{"formula": "Ca3CoC4", "sg": "C2/m", "case": "+0.5% biaxial strain in the (100) plane", "xc": "r²SCAN", "N(E) within ~0.2 eV of E_F [states/eV per atom]": 0.301, "energy relative to the unstrained structure [meV per atom]": 0.215, "mean in-plane normal stress in the tension-positive convention [GPa]": 0.413}
{"formula": "MnSn", "sg": "P6/mmm, no. 191", "xc": "r²SCAN", "remark": "without LO-TO splitting", "ω_max(Γ) [cm-1]": 270}
{"formula": "VWCN", "sg": "R-3m", "xc": "vdW-DF-cx", "N(E) within ~0.2 eV of E_F [states/eV per atom]": 0.602}
{"formula": "Ag2SnSTe2", "sg": "P3m1, no. 156", "xc": "GGA-PBEsol", "stiffness matrix element C33 [GPa]": 87.99, "stiffness matrix element C44 [GPa]": 29.78, "ν_H": 0.369, "aggregate compressional wave velocity V_P [km s⁻¹]": 3.631, "polycrystalline shear wave velocity [km s⁻¹]": 1.652, "Θ_D (elastic) [K]": 194.2}
{"formula": "TlLaHgBr6", "sg": "P312, no. 149", "case": "at 1 GPa", "xc": "SevenNet-0 (machine-learned potential)", "lowest zone-centre optic mode frequency (negative when imaginary) [cm-1]": 11.38}
{"formula": "Cd2BN2Cl", "sg": "C2/c, no. 15", "xc": "PBEsol0", "remark": "without LO-TO splitting", "ω_max(Γ) [cm-1]": 1743}
{"formula": "CaZnP", "sg": "C2/m, no. 12", "case": "+2% uniaxial strain along [010]", "xc": "GGA-PBEsol", "remark": "without LO-TO splitting", "ω_max(Γ) [cm-1]": 286}
{"formula": "ZrHf3Al2C2", "sg": "P3m1", "xc": "GGA-PBEsol", "mean atomic volume [Å3/atom]": 16.5}
{"formula": "Lu3C2", "sg": "P-3m1, no. 164", "case": "on the lattice of Y3C2", "xc": "GGA-PBEsol", "remark": "doubtful: two programs disagree under PBEsol", "out-of-plane (c-axis) ρλ product [10⁻¹⁶ Ω m²]": 432.3}
{"formula": "Sr4NBiO", "sg": "I4mm, no. 107", "xc": "r2SCAN+D3(BJ)", "hole effective mass m_h* harmonically averaged over directions [m_e]": 0.375}
{"formula": "V2NiCu", "sg": "P4/mmm, no. 123", "xc": "SG4", "N(E) within ~0.2 eV of E_F [states/eV per atom]": 0.991, "Fermi velocity averaged over the Fermi surface [10⁵ m/s]": 3.330}
{"formula": "TaMoIr2", "sg": "Pmmm", "xc": "GGA-PBEsol", "N(E) within ~0.2 eV of E_F [states/eV per atom]": 0.768, "Fermi velocity averaged over the Fermi surface [10⁵ m/s]": 5.276, "Voigt–Reuss–Hill shear modulus [GPa]": 156.8, "VRH-averaged elastic modulus E [GPa]": 404.0, "free-carrier plasma energy averaged over all directions [eV]": 7.387, "direction-averaged ρλ [10⁻¹⁶ Ω m²]": 6.431}
{"formula": "CuPb2As3", "sg": "Cc", "case": "+3% biaxial strain in the (010) plane", "xc": "GGA-PBEsol", "mean atomic volume [Å3/atom]": 27.9}
{"formula": "In2Al4P3Sb3", "sg": "P3m1, no. 156", "case": "-3% biaxial strain in the (11-20) plane, other dimensions held", "xc": "GGA-PBEsol", "remark": "without LO-TO splitting", "ω_max(Γ) [cm-1]": 457}
{"formula": "kotulskite (PdTe)", "sg": "P6_3/mmc, no. 194", "case": "+2.4% biaxial strain in the (10-10) plane, other dimensions held", "xc": "r²SCAN", "calculated energy band gap [eV]": 0.00, "experiment": "unstrained PdTe (NiAs type, P63/mmc): band gap 0 eV (a metal, no gap)"}
{"formula": "MoB3", "sg": "R-3m, no. 166", "xc": "LDA (VWN)", "N(E) within ~0.2 eV of E_F [states/eV per atom]": 0.117}
{"formula": "YAuZnIn", "sg": "F-43m, no. 216", "xc": "r²SCAN", "electron-phonon resistivity at 300 K [μΩ·cm]": 15.2}
{"formula": "TlInH2S2", "sg": "P-1", "xc": "LDA", "CBM effective mass [m_e]": 0.25}
{"formula": "GeSi8C", "sg": "R3m", "case": "+1% biaxial strain in the (10-10) plane", "xc": "r²SCAN", "lowest zone-centre optic mode frequency (negative when imaginary) [cm-1]": 76.11}
{"formula": "TaWV2S8", "sg": "Pmm2, no. 25", "xc": "r2SCAN+D3(BJ)", "E_f [eV per atom]": -1.11}
{"formula": "SrCaPd2Si2", "sg": "P4mm, no. 99", "xc": "GGA-PBEsol", "in-plane ρ_0 × λ (⊥ c) [10⁻¹⁶ Ω m²]": 10.17, "out-of-plane (c-axis) ρλ product [10⁻¹⁶ Ω m²]": 38.80, "ν_H": 0.268, "aggregate compressional wave velocity V_P [km s⁻¹]": 4.435, "polycrystalline shear wave velocity [km s⁻¹]": 2.496, "Θ_D (elastic) [K]": 299.1}
{"formula": "BeAl2Se4", "sg": "I-4, no. 82", "xc": "r²SCAN", "mean atomic volume [Å3/atom]": 22.4}
{"formula": "CaZn3Al", "sg": "I4mm, no. 107", "xc": "PET-OMat-S (machine-learned potential)", "incompressibility [GPa]": 53}
{"formula": "TiZr2S6", "sg": "C2/m, no. 12", "xc": "r2SCAN+rVV10", "remark": "doubtful: it includes the strain energy of another functional's geometry", "E_f [eV per atom]": -1.75}